First-principles data

TM predicts that the (100) surface of Zn6S5Se [C2] (17.2 Å film) has an electron affinity (EA) of 3.7 eV.
DFT (PBEsol) gives the (11-20) surface plane of In₃CuCo [No. 156] (8.8-Å-thick slab) a computed band gap of 0.0 eV.